Relaxed structures from a DFT study of the reaction Si-CH3 + HBr → Si-Br + CH4 of one molecule with one Si-CH3 bond in hydrogenated amorphous silicon carbide (SiC:H) with 42% H (modelled as Si40C44H60)

They can include metastable forms, forms that only their symmetry keeps from distorting, and reference structures, such as a clean host or a free molecule. Many lattices were held, and may come from another functional. Learned potentials proposed many of the starting structures, and made any amorphous part.

A cell of the film after the reaction, with the volatile product taken out (1 Br, 43 C, 57 H and 40 Si atoms), relaxed in r2SCAN+rVV10:
141
Lattice="11.3069 0.6532 0.2007 0.643 11.8084 0.0345 0.1989 0.0314 11.1319" pbc="T T T"
Si 8.939 5.264 0.22
C 3.991 2.853 0.271
H 11.129 6.177 0.419
H 3.049 10.379 0.366
C 10.326 12.182 0.426
H 3.597 1.858 0.486
C 7.175 2.278 0.648
H 1.617 6.096 0.571
Si 9.097 2.15 0.672
Si 5.685 5.446 0.811
H 5.402 6.913 0.807
Si 1.453 8.514 0.766
C 10.851 9.278 0.935
Si 6.562 0.587 1.107
C 10.323 6.098 1.158
H 1.535 4.351 1.308
C 7.439 5.133 1.489
H 5.541 10.267 1.523
H 5.217 0.724 1.689
Si 3.957 4.056 1.684
C 8.182 8.254 1.728
Si 10.067 7.831 1.915
Si 10.073 10.943 1.879
H 10.7 5.45 1.956
H 2.992 1.058 2.078
Si 7.508 3.358 2.161
C 2.192 4.489 2.17
C 9.305 2.825 2.401
C 8.223 11.426 2.412
H 10.095 3.572 2.49
C 2.146 8.507 2.494
H 2.077 5.497 2.566
Si 7.553 6.655 2.553
C 5.622 9.985 2.583
H 2.786 7.636 2.69
H 5.027 9.073 2.663
H 2.755 9.404 2.656
H 1.867 3.783 2.943
Si 7.494 9.74 2.883
C 3.435 1.1 3.077
H 9.404 2.1 3.211
H 0.445 6.225 3.151
Si 4.618 2.608 3.31
H 5.329 5.872 3.359
C 6.534 2.503 3.466
H 8.667 6.437 3.524
H 5.393 7.619 3.503
C 5.992 6.716 3.596
C 10.905 10.691 3.635
C 10.997 7.623 3.654
Si 0.725 8.555 3.684
Si 4.83 11.292 3.713
H 2.601 1.299 3.774
Si 7.096 0.751 3.934
H 11.517 11.58 3.882
H 8.058 4.911 4.436
H 3.787 10.562 4.495
H 3.311 5.603 4.67
H 0.925 4.327 4.834
C 8.036 9.659 4.786
C 6.136 11.929 4.863
H 9.287 1.325 5.046
C 4.502 3.201 5.077
Si 6.403 3.368 5.117
H 1.298 8.695 5.051
Si 9.643 10.695 5.094
C 8.457 0.634 5.233
Si 6.589 6.509 5.342
C 7.464 4.862 5.364
H 1.432 2.789 5.504
Si 10.39 7.184 5.48
Si 3.246 4.451 5.622
C 1.456 3.873 5.682
Si 8.277 8.038 5.714
Si 4.912 1.547 5.897
Si 6.709 10.514 5.923
H 9.468 3.348 5.994
H 11.466 7.906 6.204
H 5.623 9.515 6.165
H 5.47 6.581 6.317
C 6.532 2.147 6.514
Si 8.811 4.532 6.625
H 3.617 5.025 6.936
C 10.164 5.821 6.939
H 10.925 9.512 6.885
C 10.213 10.339 6.874
H 0.769 11.733 6.883
Br 3.075 0.918 7.027
Si 7.778 0.853 6.987
H 11.099 2.52 7.15
Si 0.418 4.176 7.237
H 2.655 7.989 7.359
C 8.348 8.15 7.587
C 7.424 11.155 7.566
H 5.455 4.285 7.694
Si 11.057 11.664 7.889
Si 6.416 3.183 7.95
C 11.098 3.162 8.034
H 7.375 7.922 8.034
Si 8.744 9.864 8.009
H 11.506 8.427 8.111
H 6.531 6.267 8.196
C 8.061 4.011 8.255
Si 9.657 7.018 8.425
H 3.236 10.576 8.401
H 0.551 2.077 8.501
C 2.758 7.893 8.452
C 9.008 1.006 8.559
H 2.464 4.28 8.606
H 3.817 7.66 8.646
C 1.505 4.811 8.691
H 4.62 2.164 8.911
Si 9.456 2.921 8.927
C 11.215 7.897 9.032
C 5.684 1.981 9.131
Si 2.381 9.629 9.136
Si 6.478 11.926 9.101
Si 7.299 5.479 9.184
Si 1.615 6.612 9.22
H 5.139 11.297 9.215
C 11.884 10.792 9.3
H 1.006 4.362 9.571
H 5.023 4.9 9.754
C 9.139 9.78 9.848
C 8.626 6.54 10.006
Si 10.868 9.374 10.108
H 0.896 0.769 10.174
Si 9.188 11.647 10.189
C 5.983 4.739 10.267
H 3.619 3.271 10.543
Si 0.929 11.257 10.543
H 6.72 8.549 10.565
Si 5.94 2.884 10.704
C 9.807 3.573 10.684
C 7.375 11.577 10.675
H 10.903 3.681 10.756
Si 8.172 8.338 10.839
H 7.188 10.523 10.877
C 2.118 6.92 11.023
H 3.224 6.911 11.035
C 2.338 10.05 11.006

A cell of the film after the gas was taken out (44 C, 60 H and 40 Si atoms), relaxed in r2SCAN+rVV10:
144
Lattice="11.3069 0.6532 0.2007 0.643 11.8084 0.0345 0.1989 0.0314 11.1319" pbc="T T T"
C 4.013 2.862 0.412
Si 8.963 5.27 0.359
H 11.155 6.185 0.55
H 3.077 10.395 0.493
H 3.616 1.868 0.624
C 10.349 12.189 0.564
H 1.652 6.113 0.703
Si 9.118 2.158 0.812
C 7.196 2.284 0.785
H 5.428 6.919 0.946
Si 1.481 8.53 0.896
Si 5.71 5.451 0.952
C 10.879 9.286 1.069
Si 6.586 0.593 1.247
C 10.351 6.105 1.292
H 1.565 4.387 1.445
C 7.465 5.14 1.627
H 5.564 10.269 1.663
H 5.239 0.725 1.823
Si 3.985 4.06 1.831
C 8.209 8.26 1.864
Si 10.095 7.838 2.05
Si 10.096 10.95 2.016
H 10.731 5.457 2.088
H 3.026 1.065 2.214
Si 7.529 3.364 2.302
C 2.222 4.507 2.31
C 9.327 2.83 2.54
C 8.249 11.43 2.548
H 10.115 3.579 2.629
C 2.175 8.527 2.624
H 2.117 5.511 2.719
Si 7.581 6.661 2.691
C 5.646 9.989 2.724
H 2.826 7.664 2.817
H 5.051 9.077 2.806
H 2.772 9.432 2.789
Si 7.52 9.746 3.02
H 1.887 3.795 3.073
C 3.462 1.106 3.216
H 9.426 2.106 3.35
H 0.474 6.23 3.285
Si 4.643 2.616 3.463
H 5.356 5.879 3.496
C 6.556 2.507 3.605
H 5.421 7.626 3.644
H 8.696 6.445 3.66
C 6.02 6.722 3.734
C 11.027 7.628 3.788
Si 0.754 8.561 3.816
C 10.932 10.696 3.77
H 2.619 1.308 3.901
Si 4.865 11.303 3.855
H 11.543 11.585 4.015
Si 7.116 0.758 4.074
H 8.087 4.911 4.569
H 3.818 10.579 4.643
H 3.304 5.61 4.808
C 8.065 9.661 4.921
H 0.953 4.21 4.976
C 6.168 11.941 5.001
H 9.312 1.33 5.179
C 4.528 3.21 5.224
H 1.33 8.7 5.183
Si 9.669 10.7 5.229
Si 6.425 3.364 5.261
C 8.484 0.636 5.367
C 7.492 4.863 5.497
Si 6.619 6.509 5.478
Si 10.42 7.188 5.616
H 1.517 2.743 5.738
Si 3.276 4.458 5.762
Si 8.306 8.041 5.85
C 1.501 3.835 5.851
Si 4.906 1.537 6.08
H 9.499 3.35 6.136
Si 6.739 10.524 6.052
H 2.632 0.744 6.316
H 11.495 7.913 6.34
H 5.654 9.523 6.303
H 5.501 6.585 6.453
C 6.561 2.155 6.649
Si 8.835 4.534 6.761
C 3.413 0.992 7.047
H 10.954 9.52 7.022
C 10.24 10.345 7.009
H 0.795 11.74 7.023
Si 7.801 0.865 7.117
H 3.643 5.047 7.072
C 10.195 5.823 7.076
H 11.12 2.531 7.296
Si 0.443 4.181 7.384
H 2.677 8.004 7.485
H 3.013 1.779 7.696
C 8.377 8.155 7.722
C 7.451 11.162 7.701
H 4.211 11.903 7.68
H 5.478 4.288 7.839
Si 11.076 11.672 8.025
Si 6.441 3.185 8.084
Si 8.771 9.871 8.143
C 11.123 3.169 8.183
H 7.403 7.926 8.168
H 11.527 8.435 8.246
H 6.555 6.273 8.335
C 8.086 4.018 8.393
H 3.215 10.612 8.503
H 0.572 2.076 8.649
Si 9.683 7.022 8.562
C 2.784 7.914 8.578
C 9.031 1.013 8.696
H 2.501 4.302 8.747
C 1.536 4.824 8.832
H 3.843 7.682 8.77
H 4.635 2.171 9.056
Si 9.478 2.927 9.068
C 11.241 7.905 9.168
Si 6.514 11.932 9.238
C 5.7 1.985 9.267
Si 7.323 5.484 9.322
Si 2.395 9.646 9.261
Si 1.644 6.629 9.353
C 11.901 10.801 9.436
H 5.173 11.302 9.36
H 1.044 4.379 9.717
H 5.048 4.908 9.893
C 9.162 9.786 9.983
C 8.651 6.545 10.142
Si 10.89 9.381 10.245
H 0.913 0.782 10.306
Si 9.215 11.653 10.326
C 6.008 4.745 10.407
H 3.641 3.288 10.688
H 6.744 8.555 10.703
Si 0.949 11.269 10.677
Si 5.961 2.891 10.842
C 9.83 3.58 10.824
C 7.402 11.583 10.814
H 10.926 3.687 10.896
Si 8.197 8.343 10.975
H 7.215 10.528 11.016
C 2.367 10.067 11.131
C 2.152 6.938 11.154
H 3.257 6.929 11.164

A cell of the film with the gas or its products, at a minimum along the reaction's path (1 Br, 44 C, 61 H and 40 Si atoms), relaxed in r2SCAN+rVV10:
146
Lattice="11.2553 -0.079 0.1815 -0.0796 11.4437 -0.0946 0.1815 -0.0948 11.2771" pbc="T T T"
C 0.802 3.016 0.036
Si 0.374 6.802 0.003
C 1.989 5.927 0.312
C 6.605 2.851 0.401
H 9.55 5.58 0.529
C 1.681 0.112 0.584
H 3.32 3.608 0.739
H 1.783 8.87 0.66
Si 1.972 4.199 0.933
H 2.682 6.509 0.93
Si 7.874 1.577 0.974
C 9.361 2.802 1.037
H 4.341 10.044 0.974
Si 8.785 8.007 1.089
H 4.465 1.655 1.179
Si 11.007 11.278 1.172
H 6.38 3.501 1.261
C 10.654 7.702 1.472
Si 11.012 2.071 1.55
H 8.915 3.665 1.552
H 7.778 5.707 1.583
H 6.601 7.009 1.594
C 8.023 9.701 1.571
H 6.956 9.47 1.712
H 11.144 8.637 1.752
C 7.625 6.754 1.876
Si 2.371 0.754 2.234
C 4.197 1.387 2.202
H 10.689 7.09 2.38
H 5.366 10.322 2.519
H 9.609 4.833 2.65
C 7.381 0.915 2.736
H 4.115 4.141 2.684
C 0.868 1.893 2.816
C 1.68 4.646 2.752
H 0.734 5.202 2.75
Si 5.536 0.304 3.016
H 2.447 5.383 3.007
H 7.675 6.807 2.964
C 10.44 10.825 2.956
Si 8.496 10.883 2.996
Si 4.325 2.861 3.389
H 8.597 3.248 3.421
H 2.108 10.085 3.737
C 2.02 11.176 3.731
H 9.67 8.183 3.767
Si 7.552 2.363 3.916
Si 1.459 3.216 3.898
Br 9.725 5.444 3.943
Si 0.375 0.532 3.984
C 5.892 3.097 4.333
H 6.115 5.874 4.336
Si 10.162 9.47 4.3
H 6.983 8.217 4.596
C 3.012 2.46 4.671
C 5.039 0.314 4.849
C 8.652 10.404 4.84
Si 3.164 0.58 5.093
H 3.321 5.402 5.095
H 5.208 10.767 5.137
Si 5.767 4.74 5.231
H 0.864 8.539 5.331
Si 7.622 9.083 5.628
Si 5.889 1.776 5.701
C 7.847 1.853 5.692
Si 0.143 3.101 5.792
C 11.203 8.996 5.799
C 10.999 1.085 5.909
C 3.981 4.965 5.859
H 10.239 6.626 5.865
Si 9.134 0.491 6.065
H 0.257 9.973 6.164
Si 3.29 3.27 6.303
H 10.109 5.049 6.401
H 4.406 8.355 6.462
H 6.24 10.976 6.603
Si 8.252 3.389 6.741
C 10.014 4.011 6.719
H 4.032 5.698 6.67
C 6.82 4.728 6.792
Si 10.2 7.735 6.847
C 6.568 9.966 6.793
C 2.588 0.248 6.911
H 2.49 8.988 6.894
C 4.82 2.343 7.149
C 1.567 3.054 7.086
C 8.396 8.105 7.11
Si 1.064 1.221 7.253
H 2.758 7.2 7.456
Si 5.238 9.009 7.506
Si 7.287 6.481 7.703
H 10.26 4.006 7.791
H 0.162 6.131 7.819
C 8.79 0.04 7.857
Si 2.632 10.096 7.851
Si 3.987 0.868 8.034
H 1.336 3.617 8
H 7.939 0.683 8.142
H 8.299 2.76 8.084
Si 5.739 3.709 8.091
Si 7.871 9.861 8.078
H 2.337 5.783 8.345
C 10.955 6.976 8.393
H 10.492 9.802 8.397
C 4.399 10.483 8.372
H 9.592 0.335 8.523
C 2.689 6.818 8.482
C 5.901 7.533 8.561
H 8.304 4.455 8.786
C 0.509 0.875 9.036
H 6.622 2.993 9.027
C 8.157 5.498 9.06
H 3.054 2.672 9.166
H 3.651 4.325 9.234
C 4.671 4.722 9.249
Si 4.425 6.571 9.242
Si 1.178 7.722 9.232
H 10.854 1.381 9.391
C 1.589 9.579 9.355
Si 11.261 10.476 9.478
C 3.32 1.698 9.596
H 10.166 3.069 9.556
Si 9.654 6.353 9.657
C 7.162 9.974 9.873
H 7.531 5.481 9.968
H 9.274 8.621 10.023
Si 5.358 10.608 9.974
Si 6.985 8.14 10.086
H 5.053 4.453 10.245
H 4.131 1.922 10.293
H 5.584 0.587 10.438
Si 1.715 1.386 10.473
C 8.782 7.759 10.473
H 2.604 5.814 10.591
H 4.348 6.943 10.666
H 7.271 3.377 10.919
Si 10.594 3.529 10.903
C 10.479 5.363 11.008
C 10.256 10.383 11.036
H 4.465 8.649 11.096
Si 2.433 9.881 11.053
H 10.4 9.32 11.25
C 4.287 9.726 11.204
Si 8.366 10.674 11.246
H 5.846 2.404 11.261
H 6.207 7.719 11.262

A cell of the film with the gas or its products, at a minimum along the reaction's path (1 Br, 44 C, 61 H and 40 Si atoms), relaxed in r2SCAN+rVV10:
146
Lattice="11.2553 -0.079 0.1815 -0.0796 11.4437 -0.0946 0.1815 -0.0948 11.2771" pbc="T T T"
C 0.804 3.006 0.021
Si 0.373 6.786 0.002
C 1.993 5.918 0.305
C 6.604 2.843 0.386
H 9.573 5.556 0.534
C 1.686 0.104 0.573
H 1.784 8.865 0.653
H 3.31 3.597 0.75
Si 1.961 4.191 0.929
H 2.686 6.497 0.925
Si 7.877 1.573 0.957
C 9.364 2.791 1.023
H 4.355 10.023 0.954
Si 8.774 7.988 1.076
H 4.459 1.653 1.167
H 6.384 3.493 1.247
Si 11.012 11.267 1.16
Si 11.009 2.059 1.532
H 6.575 7.001 1.533
C 10.637 7.661 1.48
H 8.976 3.664 1.562
H 7.767 5.702 1.582
C 8.023 9.688 1.553
H 6.954 9.462 1.696
C 7.592 6.751 1.846
H 11.132 8.577 1.811
Si 2.369 0.751 2.223
C 4.191 1.385 2.191
H 10.63 6.994 2.352
H 5.339 10.308 2.507
C 7.367 0.892 2.714
H 4.085 4.145 2.688
C 1.628 4.643 2.741
H 0.638 5.122 2.72
C 0.865 1.888 2.801
H 7.617 6.823 2.932
C 10.441 10.816 2.943
Si 5.526 0.292 2.999
H 2.343 5.43 3.001
Si 8.492 10.871 2.976
H 8.571 3.2 3.324
Si 4.313 2.859 3.378
H 2.107 10.079 3.722
C 2.018 11.171 3.72
H 9.714 8.16 3.789
Si 7.537 2.345 3.882
Si 1.449 3.211 3.888
Br 9.527 5.238 3.852
Si 0.374 0.531 3.97
C 5.885 3.093 4.313
H 6.103 5.875 4.324
Si 10.17 9.476 4.295
H 6.988 8.202 4.572
C 3.004 2.454 4.661
C 5.036 0.308 4.835
H 10.079 6.242 4.832
C 8.649 10.395 4.82
Si 3.161 0.574 5.082
H 3.32 5.393 5.082
H 5.204 10.761 5.124
Si 5.764 4.735 5.215
H 0.888 8.609 5.364
Si 7.627 9.068 5.603
Si 5.887 1.772 5.681
C 7.851 1.855 5.661
Si 0.14 3.103 5.784
C 3.979 4.957 5.847
H 10.408 6.69 5.849
C 11.212 9.05 5.813
C 10.997 1.085 5.896
Si 9.132 0.491 6.042
H 0.242 10.045 6.16
Si 3.287 3.263 6.292
H 10.109 5.054 6.41
H 4.405 8.343 6.444
H 6.248 10.956 6.576
Si 8.255 3.389 6.716
C 10.018 4.018 6.724
H 4.03 5.69 6.657
C 6.818 4.718 6.776
C 6.574 9.946 6.772
C 2.586 0.24 6.9
Si 10.231 7.796 6.879
H 2.494 8.978 6.885
C 4.822 2.334 7.134
C 1.566 3.047 7.078
C 8.411 8.081 7.072
Si 1.062 1.216 7.243
H 2.757 7.192 7.452
Si 5.24 8.995 7.486
Si 7.292 6.461 7.683
C 8.792 0.034 7.832
H 10.26 4.001 7.796
H 0.168 6.142 7.801
Si 2.635 10.088 7.84
Si 3.989 0.859 8.019
H 1.337 3.607 7.995
H 7.941 0.675 8.124
H 8.296 2.747 8.054
Si 5.742 3.698 8.077
Si 7.874 9.857 8.058
H 2.339 5.775 8.343
C 10.963 6.979 8.393
H 10.49 9.785 8.397
C 4.405 10.472 8.353
H 9.596 0.328 8.496
C 2.693 6.81 8.477
C 5.909 7.519 8.538
H 8.314 4.442 8.77
C 0.508 0.863 9.025
H 6.627 2.982 9.01
C 8.164 5.485 9.041
H 3.059 2.66 9.154
H 3.653 4.315 9.219
C 4.673 4.709 9.235
Si 4.433 6.558 9.228
Si 1.189 7.716 9.237
C 1.596 9.572 9.346
H 10.852 1.369 9.384
H 10.168 3.057 9.542
Si 11.266 10.465 9.474
C 3.323 1.686 9.583
Si 9.655 6.34 9.651
C 7.17 9.966 9.85
H 7.534 5.469 9.947
H 9.278 8.611 10.013
Si 5.363 10.598 9.954
Si 6.99 8.132 10.064
H 5.054 4.439 10.231
H 4.134 1.908 10.281
H 5.592 0.576 10.42
Si 1.717 1.378 10.462
C 8.782 7.749 10.457
H 2.608 5.803 10.584
H 4.361 6.93 10.652
H 7.269 3.369 10.903
Si 10.592 3.517 10.891
C 10.482 5.351 10.992
Si 2.439 9.875 11.045
C 10.262 10.365 11.03
H 4.465 8.637 11.067
H 5.843 2.396 11.25
H 6.203 7.723 11.236
H 10.406 9.301 11.248
C 4.293 9.714 11.184
Si 8.372 10.665 11.232

A cell of the film with the gas or its products, at a minimum along the reaction's path (1 Br, 44 C, 61 H and 40 Si atoms), relaxed in r2SCAN+rVV10:
146
Lattice="11.2553 -0.079 0.1815 -0.0796 11.4437 -0.0946 0.1815 -0.0948 11.2771" pbc="T T T"
C 0.942 2.932 0.014
Si 0.558 6.71 -0.005
H 6.237 7.721 0.071
C 6.778 2.756 0.327
C 2.165 5.83 0.306
H 9.735 5.495 0.519
C 1.843 0.032 0.572
H 1.913 8.791 0.635
H 3.408 3.501 0.847
H 2.866 6.395 0.928
Si 8.052 1.53 0.97
C 9.523 2.752 1.047
Si 2.065 4.118 0.952
H 4.488 9.92 0.97
H 6.56 3.46 1.145
Si 9.045 7.989 1.087
H 4.601 1.637 1.173
Si 11.168 11.197 1.17
Si 11.157 1.988 1.53
C 10.866 7.58 1.519
H 9.135 3.617 1.602
C 8.185 9.62 1.591
H 0.136 8.55 1.691
H 7.13 9.34 1.726
Br 7.874 6.312 2.1
Si 2.526 0.684 2.224
C 4.342 1.363 2.198
H 10.816 6.898 2.379
H 5.568 10.327 2.449
H 4.813 7.508 2.499
C 7.56 0.901 2.736
H 4.171 4.137 2.742
C 1.629 4.575 2.745
H 0.576 4.917 2.721
H 3.128 8.09 2.659
C 1.021 1.803 2.79
Si 5.7 0.292 2.998
H 2.227 5.452 3.014
C 10.588 10.743 2.951
Si 8.649 10.835 3.005
C 4.045 7.843 3.202
Si 4.446 2.834 3.391
H 8.723 3.353 3.5
H 4.406 8.726 3.735
C 2.169 11.11 3.728
H 9.825 8.095 3.792
H 2.267 10.021 3.75
Si 7.701 2.364 3.917
Si 1.59 3.122 3.886
H 3.852 7.05 3.926
Si 0.519 0.455 3.97
C 6.019 3.065 4.322
H 6.195 5.848 4.347
Si 10.302 9.402 4.306
H 7.128 8.143 4.593
C 3.148 2.403 4.67
C 5.183 0.263 4.829
C 8.785 10.341 4.838
Si 3.307 0.523 5.084
H 9.94 4.636 5.072
H 3.428 5.35 5.118
H 5.372 10.721 5.12
Si 5.878 4.702 5.232
H 1.026 8.523 5.333
C 0.095 9.034 5.621
Si 7.761 9.01 5.624
Si 6.012 1.732 5.682
C 7.958 1.8 5.69
Si 0.243 3.031 5.715
H 10.374 6.588 5.764
C 11.115 1.021 5.893
C 4.093 4.907 5.873
C 10.037 4.107 6.027
Si 9.251 0.433 6.062
H 0.375 9.935 6.176
Si 3.388 3.22 6.304
H 4.561 8.242 6.513
Si 8.426 3.395 6.612
H 6.372 10.895 6.61
H 4.148 5.633 6.69
C 6.964 4.684 6.769
H 10.307 4.865 6.77
Si 10.359 7.647 6.801
C 6.709 9.888 6.799
C 2.723 0.198 6.906
H 2.657 8.924 6.876
C 4.937 2.297 7.138
C 1.62 3.015 7.068
C 8.557 8.042 7.102
Si 1.177 1.162 7.238
H 2.959 7.08 7.48
Si 5.392 8.928 7.534
Si 7.452 6.431 7.699
H 0.332 6.042 7.808
Si 2.781 10.034 7.837
C 8.918 -0.015 7.858
Si 4.129 0.809 8.027
H 8.81 2.88 7.951
H 1.4 3.553 8
Si 5.935 3.626 8.059
Si 8.021 9.79 8.08
H 8.07 0.63 8.152
H 2.521 5.676 8.386
C 11.126 6.899 8.363
H 10.62 9.717 8.405
C 4.545 10.422 8.373
H 9.732 0.279 8.511
C 2.879 6.712 8.51
C 6.074 7.462 8.602
H 8.544 4.419 8.701
H 6.911 2.842 8.854
C 0.647 0.794 9.029
C 8.352 5.441 9.021
H 3.17 2.608 9.139
Si 1.351 7.637 9.217
C 4.969 4.63 9.315
Si 4.619 6.467 9.277
C 1.742 9.498 9.336
Si 0.154 10.47 9.288
H 10.992 1.298 9.4
H 10.31 3.007 9.541
H 3.994 4.158 9.471
C 3.457 1.643 9.581
Si 9.837 6.283 9.649
H 7.731 5.364 9.928
C 7.318 9.893 9.888
H 9.429 8.545 10.036
Si 5.502 10.523 9.982
Si 7.15 8.057 10.136
H 4.265 1.887 10.277
H 5.5 4.457 10.263
H 5.708 0.496 10.471
Si 1.859 1.31 10.462
C 8.961 7.678 10.5
H 2.782 5.691 10.587
H 4.532 6.834 10.702
H 7.446 3.233 10.809
Si 10.739 3.46 10.892
C 10.658 5.293 10.989
Si 2.583 9.799 11.037
C 10.42 10.289 11.043
H 4.603 8.538 11.077
H 6.019 2.282 11.211
H 10.595 9.225 11.242
C 4.434 9.616 11.196
Si 8.526 10.604 11.253

A cell of the film after the reaction, with the volatile product taken out (1 Br, 43 C, 57 H and 40 Si atoms), relaxed in r2SCAN+rVV10:
141
Lattice="11.2553 -0.079 0.1815 -0.0796 11.4437 -0.0946 0.1815 -0.0948 11.2771" pbc="T T T"
C 0.95 2.934 0.01
Si 0.567 6.713 -0.011
H 6.245 7.722 0.061
C 6.787 2.757 0.322
C 2.175 5.835 0.306
H 9.744 5.499 0.514
C 1.853 0.034 0.566
H 1.932 8.794 0.638
H 3.416 3.503 0.839
Si 2.074 4.12 0.947
H 2.873 6.403 0.931
Si 8.06 1.53 0.966
C 9.532 2.752 1.044
H 4.503 9.918 0.961
H 6.568 3.462 1.139
Si 9.052 7.991 1.08
H 4.617 1.63 1.17
Si 11.178 11.198 1.164
Si 11.166 1.988 1.525
C 10.873 7.582 1.512
H 9.145 3.617 1.601
C 8.196 9.623 1.583
H 0.144 8.551 1.686
H 7.14 9.344 1.718
Br 7.879 6.317 2.093
Si 2.536 0.683 2.218
C 4.354 1.356 2.193
H 10.821 6.898 2.37
H 5.562 10.309 2.473
C 7.565 0.897 2.731
H 4.18 4.129 2.729
C 1.638 4.575 2.74
H 0.587 4.921 2.717
C 1.032 1.801 2.784
C 10.598 10.743 2.945
Si 5.705 0.283 3
H 2.241 5.447 3.015
Si 8.659 10.835 2.999
Si 4.457 2.83 3.384
H 8.732 3.347 3.491
H 2.284 10.016 3.74
C 2.183 11.107 3.721
H 9.834 8.095 3.786
Si 7.708 2.361 3.91
Si 1.6 3.121 3.88
Si 0.53 0.453 3.964
C 6.028 3.066 4.315
H 6.199 5.851 4.335
Si 10.311 9.403 4.301
H 7.133 8.146 4.592
C 3.156 2.403 4.663
C 5.192 0.266 4.831
C 8.796 10.343 4.831
Si 3.317 0.524 5.081
H 9.95 4.639 5.064
H 3.45 5.375 5.104
H 5.378 10.724 5.12
Si 5.886 4.706 5.223
H 1.036 8.526 5.331
C 0.104 9.036 5.616
Si 7.771 9.014 5.619
Si 6.02 1.737 5.679
C 7.967 1.801 5.685
Si 0.252 3.032 5.707
H 10.383 6.59 5.76
C 11.126 1.021 5.886
C 4.101 4.915 5.862
C 10.046 4.109 6.019
Si 9.261 0.435 6.056
H 0.383 9.938 6.171
Si 3.395 3.227 6.294
H 4.572 8.253 6.501
Si 8.435 3.398 6.603
H 6.388 10.903 6.607
H 4.163 5.633 6.684
C 6.974 4.689 6.76
H 10.317 4.865 6.762
Si 10.368 7.65 6.796
C 6.722 9.894 6.795
C 2.731 0.201 6.901
H 2.665 8.927 6.876
C 4.944 2.306 7.131
C 1.628 3.019 7.059
C 8.567 8.046 7.097
Si 1.186 1.165 7.233
H 2.965 7.077 7.471
Si 5.403 8.936 7.527
Si 7.462 6.435 7.691
H 0.341 6.045 7.803
Si 2.791 10.038 7.835
C 8.932 -0.012 7.853
H 8.819 2.884 7.942
Si 4.137 0.816 8.021
H 1.408 3.558 7.991
H 8.084 0.633 8.148
Si 5.944 3.632 8.051
Si 8.033 9.793 8.075
H 2.53 5.676 8.382
C 11.135 6.902 8.358
H 10.633 9.72 8.399
C 4.555 10.429 8.367
H 9.746 0.281 8.504
C 2.887 6.713 8.503
C 6.082 7.467 8.592
H 8.554 4.422 8.691
H 6.92 2.846 8.845
C 0.657 0.797 9.024
C 8.362 5.444 9.013
H 3.179 2.614 9.134
Si 1.361 7.639 9.211
C 4.983 4.636 9.31
Si 4.627 6.472 9.267
C 1.753 9.499 9.334
Si 0.166 10.473 9.283
H 11.002 1.299 9.396
H 10.315 3.007 9.538
H 4.013 4.16 9.477
C 3.466 1.649 9.575
Si 9.845 6.286 9.643
H 7.739 5.365 9.918
C 7.329 9.896 9.882
H 9.438 8.547 10.028
Si 5.514 10.529 9.975
Si 7.158 8.06 10.128
H 4.274 1.893 10.271
H 5.523 4.47 10.254
H 5.72 0.501 10.465
Si 1.869 1.313 10.457
C 8.969 7.681 10.493
H 2.797 5.7 10.59
H 4.539 6.84 10.691
H 7.458 3.235 10.805
Si 10.746 3.461 10.888
C 10.666 5.294 10.983
Si 2.595 9.801 11.034
C 10.43 10.291 11.036
H 4.614 8.543 11.061
H 6.03 2.286 11.203
H 10.604 9.226 11.234
C 4.446 9.619 11.187
Si 8.537 10.606 11.246
